First-principles data

Crystal; Space group; System; Theory; Density of states within about 0.4 eV of the Fermi energy [states/eV per atom]
Ti4N2PSb; P-6m2; -; v2-sregTM; 0.546
LaRhSn2; R-3m; -; MS1; 0.507
SrPtCuGa2; Cmme; Ge substituting for Ga (5-fold site), 1 in 12; r2SCAN meta-GGA; 0.443
L12 PdCu3; Pm-3m; Hf(Pd), 1 out of 8; HSE06 hybrid DFT; 0.260
PbSiGe6; I-4; -; DFT-LDA; 0.073
MgAgCuIn; F-43m; Zn substituting for In, 1 in 8; r2SCAN meta-GGA; 0.213
Y12In3Al; P4/mmm; -; TM; 1.220
Ti2InN; P6_3/mmc; H(N), 1 out of 8; r2SCAN meta-GGA; 0.551